compound, space group, method, intraband plasma frequency [eV]
Ba7Bi8O24, R32, "r²SCAN, from the optical spectrum", 2.63
La3Ir, Pnma, "r²SCAN, from the optical spectrum", 2.04